transition-state theory on r²SCAN+rVV10 (no better than guessing on published processes) predicts that the initial uptake of tricarbonyl(trimethylenemethane)ruthenium after the inhibitor ethanol (100 Pa; a layer with a one-molecule gap in each cell wherever it stays) on bare Mo(110) versus amorphous SiO2 with 4.1 OH per nm² (precursor at 10 Pa) (remark: this method missed its lab check on sticking probabilities; first steps on ideal surfaces, not a film's selectivity; one patch of a glass that a learned potential made; the limits are for a further step that takes 1 s or no time; the reference surface relaxed to a lower form; the slab has a lower form; this approach missed its lab check on selectivity; uptake on Mo(110) is rough) has a log10 uptake-rate ratio, Mo(110) over SiO2, at 250 °C (lower bound) of -2.7, a log10 uptake-rate ratio, Mo(110) over SiO2, at 350 °C (lower bound) of -2.3, an upper limit of the log10 uptake-rate ratio Mo(110)/SiO2 at 250 °C of -1.2 and an upper limit of the log10 uptake-rate ratio Mo(110)/SiO2 at 350 °C of 1.0.